DFT results

Within r2SCAN+rVV10, interstitial K in cristobalite-like GeSe2 (I-42d) is found to have a distance from the K atom to its nearest neighbour, Se (charge +1) of 2.87 Å.